free-standing (101) slab of tetragonal (P42/nmc) HfO2 with 5 cation layers, planes indexed using lattice constants 3.6, 3.6, 5.2 Å, after adsorption of 2 H2O on each face of the 45 Å² cell | one-shot HSE06 on r²SCAN+rVV10 orbitals and geometries (remark: not checked against measurements) | energy of the uncleaved crystal above the bulk monoclinic phase (space group P21/c) 155.5 meV per cation
free-standing Hf0.5Zr0.5O2 slab (parent phase: polar orthorhombic Pca21, orientation: (111), cation layers: 5), polar c axis, alternating Hf/Zr planes, 2 × (O → 2 F) per 45 Å² surface cell on each side | r²SCAN on r²SCAN+rVV10 geometries (remark: not checked against measurements) | energy of the uncleaved crystal above the bulk monoclinic phase (space group P21/c) 54.6 meV per cation | electron potential energy in vacuum outside the positive polar surface minus that outside the negative one -3.17 eV
free-standing ZrO2 slab (parent phase: polar orthorhombic Pca21, orientation: (011), cation layers: 8), polar c axis, 1×2 supercell, 1 F⁻ adsorbed on the positive surface and as many O replaced by F on the negative surface per 76 Å² cell | one-shot HSE06 on r²SCAN+rVV10 orbitals and geometries (remark: not checked against measurements) | energy of the uncleaved crystal above the bulk monoclinic phase (space group P21/c) 62.4 meV per cation